Computed values

ZrAl in Cmcm (0.2 at.% excess Al) was studied in r2SCAN + dilute-defect thermodynamics (remark: this method missed its lab check on diffusion in compounds), where its c-axis effective activation energy for diffusion mediated by Al vacancies at 300 °C, E_f + Em equals 3.97 eV, its c-axis effective activation energy for diffusion mediated by Zr vacancies at 300 °C, E_f + Em equals 3.97 eV, its apparent c-axis diffusion activation energy at 300 °C, Al antisite–vacancy complex mechanism, formation plus migration equals 3.65 eV, its apparent c-axis diffusion activation energy at 300 °C, Zr antisite–vacancy complex mechanism, formation plus migration equals 6.21 eV, its apparent activation energy for diffusion parallel to c by the Al interstitial mechanism at 300 °C, formation and migration energies combined equals 3.41 eV and its apparent activation energy for diffusion parallel to c by the Zr interstitial mechanism at 300 °C, formation and migration energies combined equals 5.22 eV. Within r2SCAN + dilute-defect thermodynamics, Al3Ni in Pnma (0.2 at.% excess Al) (remark: this method missed its lab check on diffusion in compounds) is found to have a c-axis effective activation energy for diffusion mediated by Al vacancies at 300 °C, E_f + Em of 2.35 eV, an apparent activation energy for diffusion parallel to c by the Al interstitial mechanism at 300 °C, formation and migration energies combined of 2.40 eV and an apparent activation energy for diffusion parallel to c by the Ni interstitial mechanism at 300 °C, formation and migration energies combined of 3.69 eV. Within RPBE + dilute-defect thermodynamics, Ru2Al3 in I4/mmm (0.2 at.% excess Ru) (remark: the same calculation in r2SCAN missed its lab check on diffusion in compounds; uses lower magnetic states in which it wasn't relaxed) is found to have a total effective activation energy (vacancy formation plus migration) for diffusion perpendicular to the c axis by Al vacancies at 300 °C of 2.07 eV, a total effective activation energy (vacancy formation plus migration) for diffusion perpendicular to the c axis by Ru vacancies at 300 °C of 5.24 eV, an Arrhenius activation energy of D⊥c for the Al antisite-vacancy pair at 300 °C, including defect formation and migration of 8.44 eV, an Arrhenius activation energy of D⊥c for the Ru antisite-vacancy pair at 300 °C, including defect formation and migration of 1.70 eV, an in-plane (⟂ c) effective diffusion activation energy at 300 °C, divacancy mechanism, including formation and migration terms of 5.10 eV and a Q_eff (E_f + Em) for diffusion via Al interstitials, ⊥ c, 300 °C of 5.55 eV. ScAl in Pm-3m (0.2 at.% excess Al) was studied in r2SCAN + dilute-defect thermodynamics (remark: this method missed its lab check on diffusion in compounds), where its sum of effective vacancy formation energy and migration energy for diffusion via Al vacancies at 300 °C equals 3.53 eV, its sum of effective vacancy formation energy and migration energy for diffusion via Sc vacancies at 300 °C equals 1.73 eV, its Ea = E_f + Em for diffusion mediated by Al antisite-vacancy pairs at 300 °C, effective value equals 1.54 eV, its Ea = E_f + Em for diffusion mediated by Sc antisite-vacancy pairs at 300 °C, effective value equals 5.25 eV, its effective Ea of diffusion by the divacancy mechanism at 300 °C, sum of formation and migration energies equals 3.00 eV and its Q_eff (300 °C, Al interstitial, formation + migration) equals 3.72 eV. Within r2SCAN + dilute-defect thermodynamics, Ni2Al3 in P-3m1 (0.2 at.% excess Al) (remark: this method missed its lab check on diffusion in compounds) is found to have a total effective activation energy (vacancy formation plus migration) for diffusion perpendicular to the c axis by Al vacancies at 300 °C of 3.96 eV, a total effective activation energy (vacancy formation plus migration) for diffusion perpendicular to the c axis by Ni vacancies at 300 °C of 3.07 eV and a Q_eff (E_f + Em) for diffusion via Ni interstitials, ⊥ c, 300 °C of 3.57 eV. Within RPBE + dilute-defect thermodynamics, Al3Zr in Pm-3m (0.2 at.% excess Al) (remark: the same calculation in r2SCAN missed its lab check on diffusion in compounds) is found to have a sum of effective vacancy formation energy and migration energy for diffusion via Al vacancies at 300 °C of 1.61 eV, a sum of effective vacancy formation energy and migration energy for diffusion via Zr vacancies at 300 °C of 3.17 eV, an Ea = E_f + Em for diffusion mediated by Al antisite-vacancy pairs at 300 °C, effective value of 3.88 eV, an Ea = E_f + Em for diffusion mediated by Zr antisite-vacancy pairs at 300 °C, effective value of 3.26 eV, a Q_eff (300 °C, Al interstitial, formation + migration) of 3.10 eV and a Q_eff (300 °C, Zr interstitial, formation + migration) of 5.58 eV.